Computed values

At the BLYP level, orthorhombic In₂O₃(010) surface (Pbcn) (film 8.3 angstroms in thickness) (remark: doubtful: it includes the strain energy of another functional's geometry) shows a surface energy γ of 1.10 J m⁻².
According to SCAN, rhombohedral BiP(11-20) surface (R3m) (film 8.1 angstroms in thickness) has an electron work function of 4.08 eV.
At the r2SCAN level, ilmenite NiTiO₃(0001) surface (R-3) (film 13.6 angstroms in thickness) (remark: not the ground state) shows an ionization energy of 7.47 eV.
At the PBE level, a neutral In vacancy in CdInGaO4 (Imma) (28-atom cell) shows an avg. 1NN radial relaxation around the defect (+ outward, − inward) of 0.157 Å and a largest atomic shift in the host crystal of 0.199 Å.
According to PBE, Sn substituting for Ga in Sc2GaAlO6 (R3) (1 in 4) has a net spin magnetization integrated over the cell of 0.999 Bohr magnetons and a max. atomic spin moment m_s of 0.333 Bohr magnetons.
At the PBE+D3 level, neutral antisite Zn on the Si sublattice in tetragonal Zn₂SiO₄ (I-42d) (28 atoms per supercell) shows a net spin magnetization integrated over the cell of 2 Bohr magnetons and a max. atomic spin moment m_s of 0.372 Bohr magnetons.
According to PBE, monoclinic Ta₅NbC₃ (Cm) has a mass per unit volume of 13.66 g/cm3, a mean nearest-neighbour (NN) spacing of 2.185 Å, a lattice parameter a of 5.420 Å, a lattice constant b of 9.395 Å, a lattice parameter c of 4.937 Å and a ∠(a, c) of the conventional cell of 90.13 degrees.
At the PBE level, tetragonal PdZnAl₄ (I422) (remark: without LO-TO splitting) shows a highest-frequency Γ mode without LO–TO splitting of 323 cm^-1.
According to PBEsol+D3, the (11-20) surface of Ca2NH (P-3m1) (3.5 Å film) (remark: doubtful: it includes the strain energy of another functional's geometry) has a surface energy γ of 0.84 J m⁻².
At the PET-MAD-S 1.6 (machine-learned potential) level, a neutral Se vacancy in WSeTe (P-3m1) (24-atom cell, from the pure elements) (remark: doubtful: it includes the strain energy of another functional's geometry) shows a formation enthalpy of 3.51 eV.
At the PBE+rVV10L level, neutral antisite S on the W sublattice in 2H-WSSe (P6₃mc) (24 atoms per supercell) (remark: doubtful: the moment doesn't fit the electron count, so bands are partly filled on this k-mesh) shows a net spin magnetization integrated over the cell of 0.568 Bohr magnetons and a max. atomic spin moment m_s of 0.083 Bohr magnetons.
According to LDA, O replacing C in rhombohedral Mo₃CP₂ (R32) (site fraction 1/4) has a near-Fermi-level density of states (DOS, window half-width ≈ 0.4 eV) of 0.541 states/eV per atom.
According to r2SCAN+SOC, a neutral Si-on-W antisite in TaWSi4 (Cmmm) (36-atom cell, from the pure elements) (remark: doubtful: it includes the strain energy of another functional's geometry) has a formation enthalpy of 4.23 eV.
According to PBE0@PBE, a neutral Al-on-Ga antisite (site 1 of 5) in Ga5AlN6 (Cm) (24-atom cell) has a calculated maximum gap around the Fermi energy of 4.184 eV and a calculated HOMO-LUMO gap of 4.184 eV.
According to PBE, cubic ordered InSb₀.₇₅As₀.₂₅ (P-43m) has a lattice parameter a of 6.527 Å, a mass per unit volume of 5.371 g/cm3, a mean nearest-neighbour (NN) spacing of 2.779 Å and an average bond length from Sb to its 4 closest atoms of 2.860 Å.
According to PBE+D3(BJ), Bi replacing Se in trigonal HfSSe (P3m1) (x_Bi = 11.1%) (remark: doubtful) has a net spin magnetization integrated over the cell of 0.091 Bohr magnetons and a max. atomic spin moment m_s of 0.023 Bohr magnetons.